Calculated properties

| Compound | System | Theory | Remark | Distance from B to the nearest host atom [Å] | Coordination number of B |
|---|---|---|---|---|---|
| an extra B atom in amorphous Ta2N | mean over cells, at the highest saddle of the easiest endless path | DFT-r2SCAN | a learned potential made the glass | 1.76 | 6.3 |